Simulation summary

Au3AgZn4 in #166, P = 20 GPa; AM05; computed band gap 0.00 eV
Zr2TiS3H3Br3 in #8; DD-r2SCANH; computed band gap 2.52 eV
HfCuSn in #216, in the unit cell of HfIrSn; HISS+SOC; computed band gap 0.00 eV
PtRhB2 in F222; AM05; computed band gap 0.00 eV